{"compound": "ordered GeSe0.25S0.75", "space_group": "P-1", "system": "substitutional Mo on the Ge site, alloy with ordered site occupancy, 2i crystallographic site with 3 adjacent sulfur atoms, 2.44 Å away on average", "method": "DD-RSH-CAM", "Mo–S nearest-neighbour bond length for charge +1 [Å]": 2.42, "Mo dopant offset from the lattice site at q = +1 [Å]": 0.76, "Mo–S nearest-neighbour bond length for charge 0 [Å]": 2.44, "Mo dopant offset from the lattice site at q = 0 [Å]": 0.83, "Mo–S nearest-neighbour bond length for charge -1 [Å]": 2.44, "Mo dopant offset from the lattice site at q = -1 [Å]": 0.89}